Computed values

| crystal | symmetry | functional | cell volume per atom [Å3/atom] |
|---|---|---|---|
| Mg4Au3Sb | I4/mmm | DFT-HSE06 | 19 |